Calculated properties

## gaseous SbH, name: antimony monohydride
binary-encounter-Bethe (BEB) theory on G0W0 levels//ωB97X-D3(BJ) results
remark: not checked against measurements
electron-impact ionization rate coefficient (Maxwellian electrons, kT = 2 eV): 5.1e-16 m³/s
electron-impact ionization rate coefficient (Maxwellian electrons, kT = 3 eV): 3.1e-15 m³/s
electron-impact ionization rate coefficient (Maxwellian electrons, kT = 5 eV): 1.5e-14 m³/s
electron-impact ionization rate coefficient (Maxwellian electrons, kT = 10 eV): 5.9e-14 m³/s

## gaseous YH(OMe)2, name: hydridodimethoxoyttrium
binary-encounter-Bethe (BEB) theory on G0W0 levels//ωB97X-D3(BJ) results
remark: not checked against measurements
electron-impact ionization rate coefficient (Maxwellian electrons, kT = 2 eV): 6e-16 m³/s
electron-impact ionization rate coefficient (Maxwellian electrons, kT = 3 eV): 4.2e-15 m³/s
electron-impact ionization rate coefficient (Maxwellian electrons, kT = 5 eV): 2.4e-14 m³/s
electron-impact ionization rate coefficient (Maxwellian electrons, kT = 10 eV): 1.1e-13 m³/s

## gaseous TeH(NHtBu), name: (tert-butylamido)hydridotellurium
binary-encounter-Bethe (BEB) theory on G0W0 levels//ωB97X-D3(BJ) results
remark: not checked against measurements
electron-impact ionization rate coefficient (Maxwellian electrons, kT = 2 eV): 9.6e-16 m³/s
electron-impact ionization rate coefficient (Maxwellian electrons, kT = 3 eV): 6.2e-15 m³/s
electron-impact ionization rate coefficient (Maxwellian electrons, kT = 5 eV): 3.4e-14 m³/s
electron-impact ionization rate coefficient (Maxwellian electrons, kT = 10 eV): 1.6e-13 m³/s

## gaseous Si(vinyl)F, name: fluoro(vinyl)silicon
binary-encounter-Bethe (BEB) theory on G0W0 levels//ωB97X-D3(BJ) results
remark: not checked against measurements
electron-impact ionization rate coefficient (Maxwellian electrons, kT = 2 eV): 3e-16 m³/s
electron-impact ionization rate coefficient (Maxwellian electrons, kT = 3 eV): 2.2e-15 m³/s
electron-impact ionization rate coefficient (Maxwellian electrons, kT = 5 eV): 1.3e-14 m³/s
electron-impact ionization rate coefficient (Maxwellian electrons, kT = 10 eV): 6.6e-14 m³/s

## gaseous NbO2Br, name: bromodioxoniobium
binary-encounter-Bethe (BEB) theory on G0W0 levels//ωB97X-D3(BJ) results
remark: not checked against measurements
electron-impact ionization rate coefficient (Maxwellian electrons, kT = 2 eV): 2.4e-16 m³/s
electron-impact ionization rate coefficient (Maxwellian electrons, kT = 3 eV): 2.3e-15 m³/s
electron-impact ionization rate coefficient (Maxwellian electrons, kT = 5 eV): 1.6e-14 m³/s
electron-impact ionization rate coefficient (Maxwellian electrons, kT = 10 eV): 8.1e-14 m³/s

## gaseous SiH2F, name: fluorosilyl radical
binary-encounter-Bethe (BEB) theory on G0W0 levels//ωB97X-D3(BJ) results
remark: not checked against measurements
electron-impact ionization rate coefficient (Maxwellian electrons, kT = 2 eV): 1.4e-16 m³/s
electron-impact ionization rate coefficient (Maxwellian electrons, kT = 3 eV): 1e-15 m³/s
electron-impact ionization rate coefficient (Maxwellian electrons, kT = 5 eV): 6.5e-15 m³/s
electron-impact ionization rate coefficient (Maxwellian electrons, kT = 10 eV): 3.3e-14 m³/s

## gaseous Ti(OEt), name: ethoxotitanium
binary-encounter-Bethe (BEB) theory on G0W0 levels//ωB97X-D3(BJ) results
remark: not checked against measurements; a ground state's spin is unsure
electron-impact ionization rate coefficient (Maxwellian electrons, kT = 2 eV): 1.6e-15 m³/s
electron-impact ionization rate coefficient (Maxwellian electrons, kT = 3 eV): 7.3e-15 m³/s
electron-impact ionization rate coefficient (Maxwellian electrons, kT = 5 eV): 3e-14 m³/s
electron-impact ionization rate coefficient (Maxwellian electrons, kT = 10 eV): 1.1e-13 m³/s

## gaseous W(CO)3, name: tricarbonyltungsten
binary-encounter-Bethe (BEB) theory on G0W0 levels//ωB97X-D3(BJ) results
remark: not checked against measurements
electron-impact ionization rate coefficient (Maxwellian electrons, kT = 2 eV): 1.1e-15 m³/s
electron-impact ionization rate coefficient (Maxwellian electrons, kT = 3 eV): 6e-15 m³/s
electron-impact ionization rate coefficient (Maxwellian electrons, kT = 5 eV): 2.9e-14 m³/s
electron-impact ionization rate coefficient (Maxwellian electrons, kT = 10 eV): 1.2e-13 m³/s

## gaseous Nb(O)H3, name: trihydridooxoniobium
binary-encounter-Bethe (BEB) theory on G0W0 levels//ωB97X-D3(BJ) results
remark: not checked against measurements
electron-impact ionization rate coefficient (Maxwellian electrons, kT = 2 eV): 1.4e-16 m³/s
electron-impact ionization rate coefficient (Maxwellian electrons, kT = 3 eV): 1.4e-15 m³/s
electron-impact ionization rate coefficient (Maxwellian electrons, kT = 5 eV): 1e-14 m³/s
electron-impact ionization rate coefficient (Maxwellian electrons, kT = 10 eV): 5.5e-14 m³/s

## gaseous Mo(CO)5(SMe2), name: pentacarbonyl(dimethyl sulfide)molybdenum
binary-encounter-Bethe (BEB) theory on G0W0 levels//ωB97X-D3(BJ) results
remark: not checked against measurements
electron-impact ionization rate coefficient (Maxwellian electrons, kT = 2 eV): 1.6e-15 m³/s
electron-impact ionization rate coefficient (Maxwellian electrons, kT = 3 eV): 8.8e-15 m³/s
electron-impact ionization rate coefficient (Maxwellian electrons, kT = 5 eV): 4.6e-14 m³/s
electron-impact ionization rate coefficient (Maxwellian electrons, kT = 10 eV): 2.2e-13 m³/s

## gaseous Mo(NtBu)2(NH2)2, name: diamidobis(tert-butylimido)molybdenum
binary-encounter-Bethe (BEB) theory on G0W0 levels//ωB97X-D3(BJ) results
remark: not checked against measurements
electron-impact ionization rate coefficient (Maxwellian electrons, kT = 2 eV): 1.3e-15 m³/s
electron-impact ionization rate coefficient (Maxwellian electrons, kT = 3 eV): 9.6e-15 m³/s
electron-impact ionization rate coefficient (Maxwellian electrons, kT = 5 eV): 5.8e-14 m³/s
electron-impact ionization rate coefficient (Maxwellian electrons, kT = 10 eV): 2.9e-13 m³/s

## gaseous CoCp(CO)(NCMe), name: (acetonitrile)(carbonyl)(cyclopentadienyl)cobalt
binary-encounter-Bethe (BEB) theory on G0W0 levels//ωB97X-D3(BJ) results
remark: not checked against measurements; a ground state's spin is unsure
electron-impact ionization rate coefficient (Maxwellian electrons, kT = 2 eV): 1.9e-15 m³/s
electron-impact ionization rate coefficient (Maxwellian electrons, kT = 3 eV): 9.2e-15 m³/s
electron-impact ionization rate coefficient (Maxwellian electrons, kT = 5 eV): 4.3e-14 m³/s
electron-impact ionization rate coefficient (Maxwellian electrons, kT = 10 eV): 1.9e-13 m³/s

## gaseous Ti(NMe2)3, name: tris(dimethylamido)titanium
binary-encounter-Bethe (BEB) theory on G0W0 levels//ωB97X-D3(BJ) results
remark: not checked against measurements
electron-impact ionization rate coefficient (Maxwellian electrons, kT = 2 eV): 1.7e-15 m³/s
electron-impact ionization rate coefficient (Maxwellian electrons, kT = 3 eV): 9.6e-15 m³/s
electron-impact ionization rate coefficient (Maxwellian electrons, kT = 5 eV): 5e-14 m³/s
electron-impact ionization rate coefficient (Maxwellian electrons, kT = 10 eV): 2.3e-13 m³/s

## gaseous Sc(NH2)(OEt)2, name: amidodiethoxoscandium
binary-encounter-Bethe (BEB) theory on Hartree-Fock orbitals with an ωB97M-V threshold results
remark: not checked against measurements
electron-impact ionization rate coefficient (Maxwellian electrons, kT = 2 eV): 4.2e-16 m³/s
electron-impact ionization rate coefficient (Maxwellian electrons, kT = 3 eV): 3.4e-15 m³/s
electron-impact ionization rate coefficient (Maxwellian electrons, kT = 5 eV): 2.3e-14 m³/s
electron-impact ionization rate coefficient (Maxwellian electrons, kT = 10 eV): 1.3e-13 m³/s

## gaseous Mo(EtCp)(CO)2, name: dicarbonyl(ethylcyclopentadienyl)molybdenum
binary-encounter-Bethe (BEB) theory on G0W0 levels//ωB97X-D3(BJ) results
remark: not checked against measurements
electron-impact ionization rate coefficient (Maxwellian electrons, kT = 2 eV): 1.9e-15 m³/s
electron-impact ionization rate coefficient (Maxwellian electrons, kT = 3 eV): 1e-14 m³/s
electron-impact ionization rate coefficient (Maxwellian electrons, kT = 5 eV): 5.2e-14 m³/s
electron-impact ionization rate coefficient (Maxwellian electrons, kT = 10 eV): 2.3e-13 m³/s

## gaseous GaMeBr, name: bromo(methyl)gallium
binary-encounter-Bethe (BEB) theory on G0W0 levels//ωB97X-D3(BJ) results
remark: not checked against measurements
electron-impact ionization rate coefficient (Maxwellian electrons, kT = 2 eV): 5.3e-16 m³/s
electron-impact ionization rate coefficient (Maxwellian electrons, kT = 3 eV): 3.6e-15 m³/s
electron-impact ionization rate coefficient (Maxwellian electrons, kT = 5 eV): 2e-14 m³/s
electron-impact ionization rate coefficient (Maxwellian electrons, kT = 10 eV): 9e-14 m³/s

## gaseous HfHF3, name: trifluorohydridohafnium
binary-encounter-Bethe (BEB) theory on G0W0 levels//ωB97X-D3(BJ) results
remark: not checked against measurements
electron-impact ionization rate coefficient (Maxwellian electrons, kT = 2 eV): 5.6e-17 m³/s
electron-impact ionization rate coefficient (Maxwellian electrons, kT = 3 eV): 6.7e-16 m³/s
electron-impact ionization rate coefficient (Maxwellian electrons, kT = 5 eV): 5.9e-15 m³/s
electron-impact ionization rate coefficient (Maxwellian electrons, kT = 10 eV): 3.9e-14 m³/s

## gaseous Fe(CO)2(NO)2, name: dicarbonyldinitrosyliron
binary-encounter-Bethe (BEB) theory on Hartree-Fock orbitals with an ωB97M-V threshold results
remark: not checked against measurements; its ionization threshold is unsure; spin-contaminated
electron-impact ionization rate coefficient (Maxwellian electrons, kT = 2 eV): 2.3e-16 m³/s
electron-impact ionization rate coefficient (Maxwellian electrons, kT = 3 eV): 1.6e-15 m³/s
electron-impact ionization rate coefficient (Maxwellian electrons, kT = 5 eV): 1.1e-14 m³/s
electron-impact ionization rate coefficient (Maxwellian electrons, kT = 10 eV): 6.2e-14 m³/s

## gaseous IrI(CO), name: carbonyliodoiridium
binary-encounter-Bethe (BEB) theory on G0W0 levels//ωB97X-D3(BJ) results
remark: not checked against measurements; a ground state's spin is unsure
electron-impact ionization rate coefficient (Maxwellian electrons, kT = 2 eV): 8.1e-16 m³/s
electron-impact ionization rate coefficient (Maxwellian electrons, kT = 3 eV): 5.4e-15 m³/s
electron-impact ionization rate coefficient (Maxwellian electrons, kT = 5 eV): 2.9e-14 m³/s
electron-impact ionization rate coefficient (Maxwellian electrons, kT = 10 eV): 1.3e-13 m³/s

## gaseous ZrCl3(NMe2), name: trichloro(dimethylamido)zirconium
binary-encounter-Bethe (BEB) theory on G0W0 levels//ωB97X-D3(BJ) results
remark: not checked against measurements
electron-impact ionization rate coefficient (Maxwellian electrons, kT = 2 eV): 4.6e-16 m³/s
electron-impact ionization rate coefficient (Maxwellian electrons, kT = 3 eV): 4.3e-15 m³/s
electron-impact ionization rate coefficient (Maxwellian electrons, kT = 5 eV): 3e-14 m³/s
electron-impact ionization rate coefficient (Maxwellian electrons, kT = 10 eV): 1.6e-13 m³/s

## gaseous ZrMeCl3, name: trichloro(methyl)zirconium
binary-encounter-Bethe (BEB) theory on G0W0 levels//ωB97X-D3(BJ) results
remark: not checked against measurements
electron-impact ionization rate coefficient (Maxwellian electrons, kT = 2 eV): 3e-16 m³/s
electron-impact ionization rate coefficient (Maxwellian electrons, kT = 3 eV): 3.1e-15 m³/s
electron-impact ionization rate coefficient (Maxwellian electrons, kT = 5 eV): 2.3e-14 m³/s
electron-impact ionization rate coefficient (Maxwellian electrons, kT = 10 eV): 1.2e-13 m³/s

## gaseous NClBr, name: bromochloronitrogen
binary-encounter-Bethe (BEB) theory on G0W0 levels//ωB97X-D3(BJ) results
remark: not checked against measurements
electron-impact ionization rate coefficient (Maxwellian electrons, kT = 2 eV): 2e-16 m³/s
electron-impact ionization rate coefficient (Maxwellian electrons, kT = 3 eV): 1.8e-15 m³/s
electron-impact ionization rate coefficient (Maxwellian electrons, kT = 5 eV): 1.3e-14 m³/s
electron-impact ionization rate coefficient (Maxwellian electrons, kT = 10 eV): 6.5e-14 m³/s

## gaseous TiEt4, name: tetraethyltitanium
binary-encounter-Bethe (BEB) theory on G0W0 levels//ωB97X-D3(BJ) results
remark: not checked against measurements
electron-impact ionization rate coefficient (Maxwellian electrons, kT = 2 eV): 9.8e-16 m³/s
electron-impact ionization rate coefficient (Maxwellian electrons, kT = 3 eV): 7.2e-15 m³/s
electron-impact ionization rate coefficient (Maxwellian electrons, kT = 5 eV): 4.4e-14 m³/s
electron-impact ionization rate coefficient (Maxwellian electrons, kT = 10 eV): 2.2e-13 m³/s

## gaseous AlMe2(dmae), name: (2-dimethylaminoethoxo)dimethylaluminium
binary-encounter-Bethe (BEB) theory on G0W0 levels//ωB97X-D3(BJ) results
remark: not checked against measurements
electron-impact ionization rate coefficient (Maxwellian electrons, kT = 2 eV): 5.8e-16 m³/s
electron-impact ionization rate coefficient (Maxwellian electrons, kT = 3 eV): 4.8e-15 m³/s
electron-impact ionization rate coefficient (Maxwellian electrons, kT = 5 eV): 3.2e-14 m³/s
electron-impact ionization rate coefficient (Maxwellian electrons, kT = 10 eV): 1.7e-13 m³/s

## gaseous AlFI, name: fluoroiodoaluminium
binary-encounter-Bethe (BEB) theory on G0W0 levels//ωB97X-D3(BJ) results
remark: not checked against measurements
electron-impact ionization rate coefficient (Maxwellian electrons, kT = 2 eV): 4.7e-16 m³/s
electron-impact ionization rate coefficient (Maxwellian electrons, kT = 3 eV): 3.3e-15 m³/s
electron-impact ionization rate coefficient (Maxwellian electrons, kT = 5 eV): 1.8e-14 m³/s
electron-impact ionization rate coefficient (Maxwellian electrons, kT = 10 eV): 8.1e-14 m³/s

## gaseous TiCl4(SMe2), name: tetrachloro(dimethyl sulfide)titanium
binary-encounter-Bethe (BEB) theory on G0W0 levels//ωB97X-D3(BJ) results
remark: not checked against measurements
electron-impact ionization rate coefficient (Maxwellian electrons, kT = 2 eV): 5.8e-16 m³/s
electron-impact ionization rate coefficient (Maxwellian electrons, kT = 3 eV): 5.4e-15 m³/s
electron-impact ionization rate coefficient (Maxwellian electrons, kT = 5 eV): 3.7e-14 m³/s
electron-impact ionization rate coefficient (Maxwellian electrons, kT = 10 eV): 2e-13 m³/s

## gaseous GaCl3(thf), name: trichloro(tetrahydrofuran)gallium
binary-encounter-Bethe (BEB) theory on G0W0 levels//ωB97X-D3(BJ) results
remark: not checked against measurements
electron-impact ionization rate coefficient (Maxwellian electrons, kT = 2 eV): 4.2e-16 m³/s
electron-impact ionization rate coefficient (Maxwellian electrons, kT = 3 eV): 4.1e-15 m³/s
electron-impact ionization rate coefficient (Maxwellian electrons, kT = 5 eV): 3e-14 m³/s
electron-impact ionization rate coefficient (Maxwellian electrons, kT = 10 eV): 1.6e-13 m³/s

## gaseous CHF2OCH3, name: difluoromethyl methyl ether
binary-encounter-Bethe (BEB) theory on G0W0 levels//ωB97X-D3(BJ) results
remark: not checked against measurements
electron-impact ionization rate coefficient (Maxwellian electrons, kT = 2 eV): 4.5e-17 m³/s
electron-impact ionization rate coefficient (Maxwellian electrons, kT = 3 eV): 5.9e-16 m³/s
electron-impact ionization rate coefficient (Maxwellian electrons, kT = 5 eV): 5.7e-15 m³/s
electron-impact ionization rate coefficient (Maxwellian electrons, kT = 10 eV): 4.1e-14 m³/s

## gaseous AlI2, name: aluminium diiodide
binary-encounter-Bethe (BEB) theory on G0W0 levels//ωB97X-D3(BJ) results
remark: not checked against measurements
electron-impact ionization rate coefficient (Maxwellian electrons, kT = 2 eV): 9.6e-16 m³/s
electron-impact ionization rate coefficient (Maxwellian electrons, kT = 3 eV): 6.5e-15 m³/s
electron-impact ionization rate coefficient (Maxwellian electrons, kT = 5 eV): 3.4e-14 m³/s
electron-impact ionization rate coefficient (Maxwellian electrons, kT = 10 eV): 1.4e-13 m³/s

## gaseous MoO2Et, name: ethyldioxomolybdenum
binary-encounter-Bethe (BEB) theory on G0W0 levels//ωB97X-D3(BJ) results
remark: not checked against measurements
electron-impact ionization rate coefficient (Maxwellian electrons, kT = 2 eV): 3.5e-16 m³/s
electron-impact ionization rate coefficient (Maxwellian electrons, kT = 3 eV): 2.8e-15 m³/s
electron-impact ionization rate coefficient (Maxwellian electrons, kT = 5 eV): 1.8e-14 m³/s
electron-impact ionization rate coefficient (Maxwellian electrons, kT = 10 eV): 9.3e-14 m³/s

## gaseous Si(nPr), name: propylsilicon
binary-encounter-Bethe (BEB) theory on G0W0 levels//ωB97X-D3(BJ) results
remark: not checked against measurements
electron-impact ionization rate coefficient (Maxwellian electrons, kT = 2 eV): 9.7e-16 m³/s
electron-impact ionization rate coefficient (Maxwellian electrons, kT = 3 eV): 5.3e-15 m³/s
electron-impact ionization rate coefficient (Maxwellian electrons, kT = 5 eV): 2.6e-14 m³/s
electron-impact ionization rate coefficient (Maxwellian electrons, kT = 10 eV): 1.1e-13 m³/s

## gaseous Si(SH)4, name: tetrakis(sulfanyl)silane
binary-encounter-Bethe (BEB) theory on G0W0 levels//ωB97X-D3(BJ) results
remark: not checked against measurements
electron-impact ionization rate coefficient (Maxwellian electrons, kT = 2 eV): 6.8e-16 m³/s
electron-impact ionization rate coefficient (Maxwellian electrons, kT = 3 eV): 5.4e-15 m³/s
electron-impact ionization rate coefficient (Maxwellian electrons, kT = 5 eV): 3.3e-14 m³/s
electron-impact ionization rate coefficient (Maxwellian electrons, kT = 10 eV): 1.6e-13 m³/s